Within HSE, Ge on Al's site next to interstitial H in wurtzite AlN (space group P63mc) (charge -1, spin 1/2, about Cs symmetry, nucleus: N with 3 Al at 1.85 to 1.89 Å and 1 Ge at 2.01 Å, 2.01 Å from the atom with the most spin, mean of 2 alike) (remark: this charge is never the stable one) is found to have a principal ¹⁴N hyperfine value (smallest in size) of 34.7 MHz, a principal ¹⁴N hyperfine value (middle in size) of 35.0 MHz, a principal ¹⁴N hyperfine value (largest in size) of 48.9 MHz and a core-polarization part of the isotropic ¹⁴N hyperfine coupling of -3.97 MHz. Within HSE, substitutional fluorine on the oxygen site paired with substitutional nitrogen on the oxygen site in HfSiO₄ (hafnium silicate) (space group I4₁/amd, #141) (charge +1, spin 1/2, about Cs symmetry, nucleus: N with 1 Si at 1.74 Å and 2 Hf at 2.19 to 2.28 Å, part of the defect and with the most spin) is found to have a principal ¹⁴N hyperfine value (smallest in size) of -15.1 MHz, a principal ¹⁴N hyperfine value (middle in size) of -16.5 MHz, a principal ¹⁴N hyperfine value (largest in size) of 101 MHz and a core-polarization part of the isotropic ¹⁴N hyperfine coupling of -38.9 MHz. Within HSE, substitutional cobalt on the gallium site in wurtzite gallium nitride (space group P6₃mc, #186) (charge +1, spin 5/2, about C3v symmetry, nucleus: N with 1 Co at 1.90 Å and 3 Ga at 1.99 Å, 1.9 Å from the atom with the most spin) is found to have a principal ¹⁴N hyperfine value (smallest in size) of 5.79 MHz, a principal ¹⁴N hyperfine value (middle in size) of 5.79 MHz, a principal ¹⁴N hyperfine value (largest in size) of 11.1 MHz and a core-polarization part of the isotropic ¹⁴N hyperfine coupling of -3.76 MHz. Within HSE, antisite boron on the nitrogen sublattice in cubic boron nitride (charge +1, spin 1/2, about Cs symmetry, nucleus: N with 4 B at 1.54 to 1.59 Å, 2.39 Å from the atom with the most spin) (remark: the ground state is unsure) is found to have a principal ¹⁴N hyperfine value (smallest in size) of 5.27 MHz, a principal ¹⁴N hyperfine value (middle in size) of 5.28 MHz, a principal ¹⁴N hyperfine value (largest in size) of 14.6 MHz and a core-polarization part of the isotropic ¹⁴N hyperfine coupling of -2.60 MHz. Within HSE, a nitrogen-vacancy complex in diamond-cubic germanium (at the measured lattice, charge 0, spin 1/2, about Cs symmetry, nucleus: N with 3 Ge at 1.94 to 1.95 Å, part of the defect, 4.35 Å from the atom with the most spin) (remark: probably depends on the cell's size; sensitive to the k-mesh) is found to have a principal ¹⁴N hyperfine value (smallest in size) of -0.15 MHz, a principal ¹⁴N hyperfine value (middle in size) of 0.15 MHz, a principal ¹⁴N hyperfine value (largest in size) of -0.23 MHz and a core-polarization part of the isotropic ¹⁴N hyperfine coupling of -0.11 MHz. Within HSE, substitutional nickel on the silicon site in sinoite (disilicon dinitride oxide) (charge 0, spin 2, about C1 symmetry, nucleus: N with 2 Si at 1.69 Å and 1 Ni at 1.85 Å, 1.85 Å from the atom with the most spin) is found to have a principal ¹⁴N hyperfine value (smallest in size) of 6.38 MHz, a principal ¹⁴N hyperfine value (middle in size) of 10.6 MHz, a principal ¹⁴N hyperfine value (largest in size) of 13.4 MHz and a core-polarization part of the isotropic ¹⁴N hyperfine coupling of -3.35 MHz. Within HSE, substitutional nitrogen on the oxygen site paired with an oxygen vacancy defect in cubic yttrium oxide (charge 0, spin 1/2, about C1 symmetry, nucleus: N with 4 Y at 2.20 to 2.28 Å, part of the defect, 4.51 Å from the atom with the most spin) is found to have a principal ¹⁴N hyperfine value (smallest in size) of 2.30 MHz, a principal ¹⁴N hyperfine value (middle in size) of 2.42 MHz, a principal ¹⁴N hyperfine value (largest in size) of 5.89 MHz and a core-polarization part of the isotropic ¹⁴N hyperfine coupling of -0.97 MHz. Substitutional nitrogen on the oxygen site paired with substitutional zirconium on the lanthanum site in A-type lanthanum oxide (charge +1, spin 1/2, on the O site with 6 La at a mean 2.73 Å, about C1 symmetry, nucleus: N with 1 Zr at 2.34 Å, 5 La at 2.64 to 3.26 Å and 1 O at 2.65 Å, part of the defect and with the most spin) was studied in HSE (remark: this charge is never the stable one), where its principal ¹⁴N hyperfine value (smallest in size) equals -18.7 MHz, its principal ¹⁴N hyperfine value (middle in size) equals -19.4 MHz, its principal ¹⁴N hyperfine value (largest in size) equals 87.9 MHz and its core-polarization part of the isotropic ¹⁴N hyperfine coupling equals -37.4 MHz. Within HSE, Li on Ga's site next to N on O's site in β-Ga2O3 (space group C2/m) (charge 0, spin 1/2, on the O site with 3 Ga at a mean 1.91 Å and the Ga site with 6 O at a mean 2.00 Å, about C1 symmetry, nucleus: N with 1 O at 1.36 Å and 2 Ga at 1.94 to 2.11 Å, part of the defect and with the most spin) is found to have a principal ¹⁴N hyperfine value (smallest in size) of 0.61 MHz, a principal ¹⁴N hyperfine value (middle in size) of -2.14 MHz, a principal ¹⁴N hyperfine value (largest in size) of 113 MHz and a core-polarization part of the isotropic ¹⁴N hyperfine coupling of -37.8 MHz. Substitutional boron on the silicon site paired with substitutional hafnium on the silicon site in β-silicon nitride (charge 0, spin 1/2, about Cs symmetry, nucleus: N with 1 B at 1.59 Å, 1 Si at 1.76 Å and 1 Hf at 2.04 Å, with the most spin) was studied in HSE, where its principal ¹⁴N hyperfine value (smallest in size) equals -8.70 MHz, its principal ¹⁴N hyperfine value (middle in size) equals -9.26 MHz, its principal ¹⁴N hyperfine value (largest in size) equals 94.8 MHz and its core-polarization part of the isotropic ¹⁴N hyperfine coupling equals -34.6 MHz.